Task: estimate the DFT (r2SCAN) result for a Sn–Be defect pair (Sn_Ga–Be_Ga) in wurtzite gallium(III) nitride (charge state 0) (remark: such values missed their lab check, which had only other elements).
Answer: initial-state Ga 2p core-level shift (CLS) in binding energy vs. pristine bulk, mean over 2 atoms 3.5 Å from the defect centre -0.13 eV, initial-state Ga 2p core-level binding energy shift relative to the pristine crystal for an atom 3.9 Å from the defect center -0.08 eV, initial-state Ga 2p core-level shift (CLS) in binding energy vs. pristine bulk, mean over 2 atoms 4.1 Å from the defect centre -0.16 eV, initial-state Ga 2p core-level shift (CLS) in binding energy vs. pristine bulk, mean over 2 atoms 4.5 Å from the defect centre -0.17 eV and initial-state Ga 2p core-level binding energy shift relative to the pristine crystal for an atom 4.7 Å from the defect center 0.17 eV